Simulation summary

r²SCAN gives the W-N pair (W on Mo's site and interstitial N) in Mo in Im-3m (108-site supercell, 3.93 Å apart, sharing 1 host neighbour, N beside 6 Mo) (remark: not checked against measurements) an E$_{bind}$ (> 0 attractive, < 0 repulsive) of -0.029 eV.
r²SCAN predicts that the Mn-O pair (Mn on Cu's site and interstitial O) in Cu in Fm-3m (108-site supercell) (remark: not checked against measurements) has an E$_b$ of the most stable configuration found (E$_b$ > 0 for attraction) of 0.478 eV.